With DFT (r2SCAN), we obtain for Al12Ti (space group P6_3/m) an elastic shear modulus of 14 GPa and a modulus of elasticity of 40 GPa.